Simulation summary

According to r2SCAN-D4/SMD//B3LYP-D4, the aqueous cleavage of the Si-O bond of Si(CH3)3-OH (a cluster model of a low-k organosilicate) by acid hydrolysis with H3O⁺ (3 further explicit waters, etchant at 1 mol/L, direct path with no adduct) (remark: this method missed its lab check; a lower path may exist; probably too high, as the hydronium must stay beside the bond) has a Gibbs energy barrier at 25 °C (largest rise from the reactants or any minimum reached first) of 74.0 kJ/mol and a log10 of the Eyring rate per bond in s⁻¹ (25 °C, 1 mol/L of etchant) of -0.2. According to r2SCAN molecular dynamics, the recoil ejection of HfF from the surface of rearranged form of amorphous HfO2 with F (kick along the outward normal to the group HfF as a whole, which has 2 Hf-O and 3 Hf-F bonds to the surface and whose Hf lies 1.90 Å below the highest atom, 1.19 nm² cell at 0 K, one trajectory after a recoil of 17.19 eV, the departing fragment being the kicked atoms with any ligands that hung on them, less any that have broken away) (remark: a learned potential made the glass) has a magnetic moment within the departing fragment's atomic spheres (at 168.64 fs) of 0.00 μB and a magnetic moment within the departing fragment's atomic spheres (at 215.41 fs) of 0.00 μB. According to r2SCAN, an ordered alloy formed by replacing 1 out of every 8 In atoms with Ge in indium phosphide (F-43m, cubic) (In7GeP8 (F-43m), uncharged cell, pure shear stress on (111) along [11-2], other stresses zero) has a volume change (at 1.4% shear strain) of 0.0 %, a volume change (at 3.5% shear strain) of -0.1 %, a volume change (at 7% shear strain) of -0.2 %, a volume change (at 10.5% shear strain) of -0.6 %, a volume change (at 14% shear strain) of -1.1 % and a volume change (at 17.5% shear strain) of -1.7 %. According to TASK, Ge on Ga's site near the interface of Si3N4 on the polar faces of GaN (3.2 Å into the GaN from interface 1, the Ga face, (0001), of GaN against Si3N4) (remark: one site in one model; the same calculation in HSE06 missed its lab check) has a transition level above valence band of GaN (+1/-1) of 3.05 eV.